Computed values

| Crystal | Space group | Case | Functional | Remark | Electron capture cross-section σ_n at 300 K via direct multiphonon emission, defect charge q = -3 before capture [cm²] |
|---|---|---|---|---|---|
| monoclinic HfO2 | P21/c | Rh on Hf's site, net spin 0 μB at charge -3 and 1 μB at charge -4, in a metastable form at charge -3 | HISS + one-dimensional multiphonon theory with HSE06 coupling | a lower electronic state was found; one charge is never the lowest (negative U); the repulsion is overstated; depends on where the coupling is taken; such values missed their lab check badly, and real capture can be far faster | 2.9e-22 |